Computed values

Formula & Symmetry & Case & Theory & Remark & Result \\
\hline
Y3Rh4Ge13 & Pm-3n, no. 223 & (211) surface & r2SCAN & - & work function 4.29 eV \\
ZnIn2O4 & Imma & - & r2SCAN & - & bulk modulus B 164 GPa \\
Y2FeAl4Ge2 & I4/mmm, no. 139 & - & r2SCAN & - & shear elastic modulus 65 GPa; Young's modulus 158 GPa \\
ordered CuTe0.5S0.5 & P-4m2, no. 115 & - & r2SCAN & - & shear elastic modulus 19 GPa; Young's modulus 53 GPa \\
PbAl2O(BO3)2 & R32, no. 155 & - & r2SCAN & - & bulk modulus B 100 GPa \\
Na2SrO2 & P-3m1, no. 164 & - & r2SCAN & - & V/N 15.1 Å³/atom \\
DyZnAl & P63/mmc, no. 194 & - & r2SCAN & 4f moments left out & magnetic moment per atom 0.00 μB per atom \\
YZrF7 & P21, no. 4 & - & r2SCAN & - & crystal density 3.73 g/cc; energy above the lowest-energy combination of other phases 19 meV/atom; crystal binding energy relative to isolated atoms 6.00 eV/atom \\
LaMg2Ni & Cmcm, no. 63 & - & r2SCAN+DMFT at 600 K with a fixed double counting, paramagnetic & - & DMFT gap in the paramagnetic phase 0.0 eV; m*/m_band (DMFT) 1.05; linear specific-heat coefficient γ (DMFT, per f.u.) 5.9 mJ/(mol K²); maximum DMFT instantaneous local moment √⟨m_z²⟩ 0.90 Bohr magnetons; maximum single-axis long-lived local moment of the paramagnetic phase from DMFT 0.02 Bohr magnetons \\
Zr3TaSi2 & Fmm2, no. 42 & (110) surface & r2SCAN & - & work function 3.43 eV \\
Ca2AlCrO5 & Ima2, no. 46 & (110) surface & r2SCAN & - & surface formation energy 1.58 J m-2 \\
Fe7Al3 & C2/m & - & r2SCAN & - & shear elastic modulus 59 GPa; Young's modulus 157 GPa \\
Mn3OF5 & C2/m, no. 12 & double counting: fixed, bands: pbesol, kelvin: 600 & PBEsol+DMFT at 600 K with a fixed double counting & - & magnetic-ion contribution to the states at the poorer edge of the DMFT gap (0 if there is no gap or a wide band sets it) 34 % \\
NiTiTeO6 & P42nm, no. 102 & - & r2SCAN+U & - & shear elastic modulus 97 GPa; Young's modulus 251 GPa \\
Y4Mg3Tl & R-3m & (12-38) surface & r2SCAN & - & work function 3.28 eV \\
CdAlSbS & Pca21, no. 29 & light: sun, lifetime: 1, gap: HSE06, bands: semilocal & HSE06, with r2SCAN's spin-orbit correction & - & calculated absorber band gap in the cell 1.82 eV \\